Q: What does TPSS give for neutral Nb on the W site (Nb_W) in NbWMo in No. 156 (27-atom cell, from the pure elements) (remark: doubtful: it includes the strain energy of another functional's geometry)?
A: The formation energy is 0.02 eV.

Q: What does DFT-PBE give for neutral S on the Mo site (S_Mo) in WMoS₂Se₂ in No. 156 (24-atom cell, from the pure elements) (remark: doubtful: it includes the strain energy of another functional's geometry)?
A: The formation energy is 6.00 eV.

Q: What does PET-MAD-S 1.6 (machine-learned potential) give for a neutral H interstitial (Hᵢ) in Nb₂SSe₃ in No. 187 (36-atom cell, from the pure elements) (remark: doubtful: it includes the strain energy of another functional's geometry)?
A: The formation energy is -0.47 eV.

Q: What does DFT-PBEsol give for a neutral O vacancy (4-fold site) in InMnO3 in P63/mmc (30-atom cell, from the pure elements) (remark: not the ground state)?
A: The formation energy is 4.31 eV.

Q: What does MACE-MPA-0 (machine-learned potential) give for a neutral Sn vacancy (site 2 of 2) in Sn2GeSiO8 in Cmm2 (24-atom cell, from the pure elements)?
A: The formation energy is 10.22 eV.

Q: What does rev-vdW-DF2 give for a neutral Mo monovacancy (V_Mo) (next to 6 Se) in Mo₂SSe₃ in No. 156 (24-atom cell, from the pure elements) (remark: doubtful: it includes the strain energy of another functional's geometry)?
A: The formation energy is 4.94 eV.

As measured, Pt (Fm-3m) has a vacancy formation energy of 1.5 eV (approximate).
Q: What does DFT-PBEsol give for a neutral Pt vacancy in Pt in Fm-3m (27-atom cell, from the pure elements)?
A: The formation energy is 0.83 eV.

Q: What does DFT-PBEsol give for neutral interstitial Cu (Cuᵢ) in RbCu₄S₃ in No. 123 (32-atom cell, from the pure elements)?
A: The formation energy is 0.71 eV.

Q: What does PBEsol+D3 give for a neutral Se monovacancy (V_Se) (site 4 of 7) in BaGa₄Se₇ in No. 7 (24-atom cell, from the pure elements) (remark: doubtful: it includes the strain energy of another functional's geometry)?
A: The formation energy is 2.90 eV.

Task: estimate the DFT (LDA) result for a neutral Al-on-Co antisite (site 2 of 3) in Co7Al9 in Pm-3m (32-atom cell, Co-rich) (remark: doubtful: it includes the strain energy of another functional's geometry).
Answer: formation energy 1.98 eV

Task: estimate the DFT-PBE result for neutral interstitial Pb (Pbᵢ) in MgPb₃Se₄ in No. 166 (32-atom cell, from the pure elements).
Answer: formation energy 2.96 eV

Task: estimate the DFT-PBEsol result for a neutral Pd monovacancy (V_Pd) in MnPd₂Li in No. 225 (32-atom cell, from the pure elements).
Answer: formation energy 1.83 eV

Q: What does PET-OMat-S (machine-learned potential) give for neutral Al on the Co site (Al_Co) in CoAl in No. 166 (32-atom cell, Co-rich)?
A: The formation energy is 0.82 eV.

Q: What does DFT-PBE give for a neutral Mg monovacancy (V_Mg) in MgO in No. 225 (54-atom cell, Mg-rich)?
A: The formation energy is 8.11 eV.

Q: What does DFT-PBE give for a neutral Ga monovacancy (V_Ga) in GaAlN₂ in No. 156 (36-atom cell, from the pure elements)?
A: The formation energy is 6.99 eV.

Task: estimate the DFT-PBEsol result for a neutral S vacancy in CdS in R3m (under -0.75% of biaxial strain in the (111) plane, 32-atom cell, Cd-rich).
Answer: formation energy 1.41 eV

Task: estimate the DFT-PBE result for a neutral N monovacancy (V_N) (site 5 of 8) in GeSi₅N₈ in No. 6 (28-atom cell, from the pure elements) (remark: doubtful).
Answer: formation energy 5.41 eV

Task: estimate the DFT-PBE result for a neutral La monovacancy (V_La) in KLaTi₂O₆ in No. 123 (40-atom cell, from the pure elements).
Answer: formation energy 12.18 eV

Task: estimate the PET-MAD-S 1.6 (machine-learned potential) result for a neutral Al monovacancy (V_Al) in CsCl-type RuAl (32-atom cell, Ru-rich).
Answer: formation energy 3.28 eV

Task: estimate the DFT (LDA) result for a neutral Hf vacancy (site 1 of 2) in Hf3ZrO8 in Pmm2 (24-atom cell, from the pure elements) (remark: doubtful: it includes the strain energy of another functional's geometry).
Answer: formation energy 17.47 eV

Q: What does DFT-r2SCAN give for neutral Sn on the Ge site (Sn_Ge) (next to 3 Ge and 1 Sn) in SnGe₄Si in No. 156 (24-atom cell, from the pure elements)?
A: The formation energy is 0.14 eV.

Task: estimate the DFT-r2SCAN result for a neutral Zn vacancy (site 1 of 3) in Zn3CdSn2O8 in Pm (28-atom cell, from the pure elements) (remark: doubtful: the cell isn't fully relaxed).
Answer: formation energy 5.30 eV

Task: estimate the SevenNet-l3i5+D3(BJ) (machine-learned potential) result for a neutral Al monovacancy (V_Al) (site 3 of 3) in Al₂O₃ in No. 148 (40-atom cell, Al-rich).
Answer: formation energy 10.93 eV

Q: What does DFT-PBEsol give for a neutral Li interstitial in In2O3 in Pbcn (40-atom cell, O-rich)?
A: The formation energy is -0.02 eV.